| compound | space group | functional | elastic constant (C44) [GPa] | elastic constant (C55) [GPa] | elastic constant (C66) [GPa] |
|---|---|---|---|---|---|
| Sr3Cu4Zn4 | Immm | r²SCAN | 19.8 | 18.5 | 11.0 |